First-principles data

HSE06 run on CdO4Pb2Zn [Imm2, No. 44], at 5 gigapascals finished: calculated min. direct gap = 2.357 eV, mh* (harmonic average over directions) = 0.856 m₀
r²SCAN-L run on Cd5MgSe3Te3 [Pm, No. 6] finished: calculated min. direct gap = 0.817 eV
GW (G0W0 from PBE) run on potassium lead tribromide (KPbBr3) [R-3c, No. 167] finished: calculated min. direct gap = 3.590 eV
CAM-B3LYP run on LiS3Ta [Pnma, No. 62], +3% biaxial strain parallel to (010) finished: calculated min. direct gap = 4.571 eV